First-principles data

1. hexagonal GaHfPt (P-6m2, no. 187): hybrid DFT (HSE06) (remark: without LO-TO splitting) highest optical phonon frequency at Γ 238 cm⁻¹
2. cubic AlBa2NbO6 (Fm-3m, no. 225), under uniaxial strain of -2.4% in the [111] direction: DFT (PBEsol) volume 12 A^3/atom
3. NbRh2Zn (I4/mmm): SCAN+rVV10 volume 14 A^3/atom
4. 2H-S2W (P6_3/mmc, no. 194), shear strain of +3.38% between the [11-20] and [0001] directions: GFN1-xTB (tight binding) (remark: doubtful: it relaxed to a cell whose proportions differ from the given one's by over 8%) computed band-gap energy 1.8 eV; vs measured: unstrained S2W (2H, P63/mmc): band gap = 1.35 eV (single crystal, 300 K, indirect, optical absorption)
5. TiPdNiGa (F-43m): DFT (r2SCAN) volume 14 A^3/atom
6. cubic AsCl6Cs2Na (Fm-3m, no. 225): DFT (r2SCAN) volume 29 A^3/atom
7. orthorhombic La2S2Se (Immm, no. 71): hybrid DFT (HSE06) computed lowest direct band-gap energy E_dir 3.115 eV
8. VPSe (Immm): DFT (r2SCAN) (remark: doubtful; without LO-TO splitting) highest optical phonon frequency at Γ 384 cm⁻¹